Simulation summary

With DFT (PBEsol), we obtain for a neutral Ir vacancy defect (14-fold site) in tetragonal AlB₂Ir₅Mg₂ (P4/mbm, no. 127) (40-atom cell, from the pure elements) a defect formation enthalpy ΔH_f of 2.03 eV. Calculations on a neutral Te-on-W antisite (next to 5 S and 1 Te) in W2S3Te (P2/m) (24-atom cell, from the pure elements) with HSE06+D3(BJ) (remark: doubtful: it includes the strain energy of another functional's geometry) yield a defect formation enthalpy ΔH_f of 5.58 eV. With hybrid DFT (HSE06), we obtain for a neutral Sc vacancy defect (site 2 of 2) in rhombohedral LuO₆Sc₂Y (R3, no. 146) (40-atom cell, from the pure elements) a defect formation enthalpy ΔH_f of 14.39 eV. Calculations on a neutral Sc vacancy in rock-salt ScP (Fm-3m) (32-atom cell, P-rich) with DFT-LDA yield a defect formation enthalpy ΔH_f of 3.29 eV. With AM05, we obtain for neutral antisite In on the Ga sublattice (site 1 of 2) in triclinic As₃BGaIn (P1, no. 1) (24-atom cell, from the pure elements) (remark: doubtful: it includes the strain energy of another functional's geometry) a defect formation enthalpy ΔH_f of 0.28 eV. Calculations on neutral antisite vanadium on the Ru sublattice in tetragonal MoRuTaV (P4mm, no. 99) (32-atom cell, from the pure elements) with PET-MAD-S 1.6 (machine-learned potential) yield a defect formation enthalpy ΔH_f of 0.67 eV. With OFR2, we obtain for neutral interstitial Pd in orthorhombic ClF₃PdRb₂ (Amm2, no. 38) (28-atom cell, from the pure elements) (remark: doubtful: it includes the strain energy of another functional's geometry) a defect formation enthalpy ΔH_f of 1.77 eV. With hybrid DFT (HSE06), we obtain for a neutral Mg vacancy defect (12-fold site) in monoclinic Al₄CaMg₈ (C2/m, no. 12) (26-atom cell, from the pure elements) (remark: doubtful: it includes the strain energy of another functional's geometry) a defect formation enthalpy ΔH_f of 0.84 eV. Calculations on a neutral Te vacancy (site 1 of 4) in Cd6SSeTe4 (P3m1) (36-atom cell, from the pure elements) with DFT (r2SCAN) yield a defect formation enthalpy ΔH_f of 2.76 eV. Calculations on neutral antisite Se on the S sublattice (site 2 of 3) in a sheet of NbS₃SeW (36-atom cell, from the pure elements) with r²SCAN+SOC (remark: doubtful: it includes the strain energy of another functional's geometry) yield a defect formation enthalpy ΔH_f of 0.43 eV. With TM, we obtain for a neutral Y vacancy defect (site 1 of 3) in rhombohedral AlN₈ScY₆ (R3̄m, no. 166) (48-atom cell, from the pure elements) (remark: doubtful: it includes the strain energy of another functional's geometry) a defect formation enthalpy ΔH_f of 9.05 eV. With MACE-MPA-0 (machine-learned potential), we obtain for a neutral P vacancy defect (site 2 of 2) in monoclinic Al₅GaN₄P₂ (Cm, no. 8) (24-atom cell, from the pure elements) a defect formation enthalpy ΔH_f of 2.30 eV. With r²SCAN+SOC, we obtain for a neutral Al vacancy defect (site 1 of 2) in monoclinic Al₂BInP₄ (Pm, no. 6) (32-atom cell, from the pure elements) (remark: doubtful: it includes the strain energy of another functional's geometry) a defect formation enthalpy ΔH_f of 3.87 eV. With DFT (r2SCAN), we obtain for a neutral Te vacancy defect in rhombohedral In₂SeTe (R3̄m, no. 166) (28-atom cell, from the pure elements) a defect formation enthalpy ΔH_f of 1.22 eV. With SOGGA, we obtain for a neutral Si vacancy defect (10-fold site) in orthorhombic Si₆TaTi₂ (C222, no. 21) (36-atom cell, from the pure elements) (remark: doubtful: it includes the strain energy of another functional's geometry) a defect formation enthalpy ΔH_f of 3.56 eV. With DFT (r2SCAN), we obtain for neutral antisite Ti on the Sr sublattice in cubic CuH₆SrTi (F4̄3m, no. 216) (36-atom cell, from the pure elements) (remark: doubtful: it includes the strain energy of another functional's geometry) a defect formation enthalpy ΔH_f of 0.86 eV. Calculations on neutral H at an interstitial site in monoclinic Ge₇SSe₅Te (Cm, no. 8) (42-atom cell, from the pure elements) with DFT (r2SCAN) (remark: doubtful: it includes the strain energy of another functional's geometry) yield a defect formation enthalpy ΔH_f of 1.34 eV. With DFT (PBEsol), we obtain for a neutral Tl vacancy (site 2 of 2) in RbLaTl2I6 (R3) (30-atom cell, from the pure elements) (remark: doubtful) a defect formation enthalpy ΔH_f of 1.90 eV. Calculations on a neutral O vacancy defect (3-fold site) in orthorhombic CO₃Sr (Imm2, no. 44) (30-atom cell, from the pure elements) with hybrid DFT (HSE06) yield a defect formation enthalpy ΔH_f of 4.76 eV. With DFT (PBEsol), we obtain for a neutral Ru vacancy defect in cubic AlCrHfRu (F4̄3m, no. 216) (32-atom cell, from the pure elements) a defect formation enthalpy ΔH_f of 3.23 eV. With PET-OMat-S (machine-learned potential), we obtain for neutral antisite Mn on the Pd sublattice (site 2 of 5) in tetragonal HfMnPd₁₄ (P4/mmm, no. 123) (32-atom cell, from the pure elements) a defect formation enthalpy ΔH_f of -0.86 eV. Calculations on a neutral Rb vacancy defect in orthorhombic FrRbSb₃ (Fmmm, no. 69) (30-atom cell, from the pure elements) with mBEEF yield a defect formation enthalpy ΔH_f of 2.10 eV. With hybrid DFT (HSE06), we obtain for a neutral Al vacancy (site 1 of 3) in Ba2Ag3Al4Sn (P-4m2) (30-atom cell, from the pure elements) (remark: doubtful: it includes the strain energy of another functional's geometry) a defect formation enthalpy ΔH_f of 0.78 eV. With DFT (PBEsol), we obtain for neutral antisite Ir on the vanadium sublattice (site 2 of 2) in hexagonal Ir₃Ru₃V₂ (P6̄m2, no. 187) (24-atom cell, from the pure elements) a defect formation enthalpy ΔH_f of 0.41 eV.